{"compound": "cubic perovskite RbCaH₃", "system": "Ag incorporated on the Ca sublattice, 1 out of 8", "method": "r²SCAN", "total spin moment ms of the cell [μB]": 1, "largest local spin magnetic moment μ_spin [μB]": 0.267}
{"compound": "Ga₈TeSe₄S₃", "space_group": "No. 156", "system": "neutral Ga on the Se site (site 2 of 4), 48-atom host supercell, chemical potentials taken from the elemental phases", "method": "PBEsol+D3(BJ)", "remark": "doubtful: it includes the strain energy of another functional's geometry", "defect formation energy [eV]": 3.12}
{"compound": "K₃Cl₂I", "space_group": "No. 164", "method": "LDA", "conduction-band effective mass [m0]": 0.40}
{"compound": "Ti₈MoSi₃C₃", "space_group": "No. 63", "system": "long dopant–dopant distance", "method": "optPBE-vdW", "remark": "doubtful: it includes the strain energy of another functional's geometry", "defect–defect interaction energy (negative if attractive) [eV]": 0.180}
{"compound": "orthorhombic AgInSe₂", "method": "HSE06", "calculated Eg^dir [eV]": 1.072, "experiment": "AgInSe2 (chalcopyrite, I-42d): band gap = 1.24 eV (300 K)"}
{"compound": "AgBS₂", "space_group": "No. 161", "method": "r²SCAN", "elastic constant C13 [GPa]": 26.64, "elastic constant C33 [GPa]": 27.19, "elastic constant C44 [GPa]": 5.34, "median optical transition energy E_med [eV]": 6.221, "Poisson's ratio (Hill)": 0.378}
{"compound": "LaAsO₄", "space_group": "No. 88", "system": "Sb incorporated on the As sublattice, 1 out of 10", "method": "mBEEF", "calculated largest gap near EF [eV]": 4.285, "calculated ε(lowest unoccupied) − ε(highest occupied) [eV]": 4.285}
{"compound": "Sc2Te3", "space_group": "R-3", "system": "(10-10) surface, 8.1 Å film", "method": "vdW-DF3-opt1", "calculated VBM–CBM gap [eV]": 0.58}
{"compound": "Sr₂Pt₃AuAs₄", "space_group": "No. 115", "system": "neutral Sr on the Au site, 40-atom host supercell, chemical potentials taken from the elemental phases", "method": "PBEsol", "defect formation energy [eV]": -0.22}
{"compound": "Nb₂Te", "space_group": "No. 129", "system": "neutral H interstitial defect, calculated in a cell of 24 atoms", "method": "rVV10", "density of electronic states g(E) within roughly 0.4 eV on either side of the Fermi level [states/eV per atom]": 0.694}
{"compound": "BeZnS₂", "space_group": "No. 31", "system": "(010) facet, 7.2 Å thick layer", "method": "HSE12s", "remark": "doubtful: it includes the strain energy of another functional's geometry", "specific surface energy [J m⁻²]": 0.55}
{"compound": "CdCuSi₂P₄", "space_group": "No. 82", "method": "PBEsol", "enthalpy of formation [eV atom⁻¹]": -0.15}
{"compound": "Sc₅HfZn₆", "system": "(010)-cut slab, ~14 Å thick ({110} of the parent cubic lattice), outermost Sc replaced by Lu", "method": "PBEsol", "density of electronic states g(E) within roughly 0.2 eV on either side of the Fermi level [states/eV per atom]": 1.021}
{"compound": "Te2Se", "space_group": "R3m", "system": "sheet, 2 layers", "method": "LDA", "conduction-band effective mass [m0]": 0.08}
{"compound": "Ti₂FePdSb₂", "space_group": "No. 122", "method": "GW (G0W0 from HSE06)", "calculated VBM–CBM gap [eV]": 0.92}
{"compound": "Heusler ScCu2Ga", "space_group": "Fm-3m", "system": "W substituting for Sc, 1 in 8", "method": "OFR2", "remark": "doubtful: it includes the strain energy of another functional's geometry", "energy of substitution [eV]": 2.62}